First-principles data

reaction HCHO* → HCO* + H* on Ru(0001) precovered with 1.3 DMPD per nm², 1.59 nm² cell, dmpd: 2,4-dimethylpentadienyl / harmonic transition-state theory on rev-vdW-DF2 (remark: this method missed its lab check on clean surfaces' barriers; an adsorbed state may be short-lived) / log10 of the backward rate constant in site⁻¹ s⁻¹ at 300 °C and unit coverages 7.1
NiCl2* dissociation to NiCl* and Cl* on the Ni/Si-terminated NiSi(111) surface with 2.6 preadsorbed Si atoms per nm², supercell area of 1.16 nm² / harmonic transition-state theory on rev-vdW-DF2 (remark: this method missed its lab check on clean surfaces' barriers) / log10 of the backward rate constant in site⁻¹ s⁻¹ at 300 °C and unit coverages 5.4 / log10 of the reactive uptake coefficient per gas-surface collision at T = 300 °C 0.0
reaction Ir(cod)(Cp)* → Ir(cod)* + (Cp)* on Ir(211), cod: 1,5-cyclooctadiene / harmonic transition-state theory on optB88-vdW//rev-vdW-DF2 (remark: the same calculation in rev-vdW-DF2 missed its lab check on barriers; the path may rise further; only an estimate, as no saddle converged) / log10 of the backward rate constant in site⁻¹ s⁻¹ at 300 °C and unit coverages -15.6
reaction Rh(EtCp)(cod)* → Rh(cyclo[CH2CH2CHCHCH2CHCHCH])(EtCp)* + H* on Rh(111), cod: 1,5-cyclooctadiene / harmonic transition-state theory on optB88-vdW//rev-vdW-DF2 (remark: the same calculation in rev-vdW-DF2 missed its lab check on barriers; an adsorbate's ring lies on the surface, and has nearly left its metal) / log10 of the backward rate constant in site⁻¹ s⁻¹ at 300 °C and unit coverages -6.4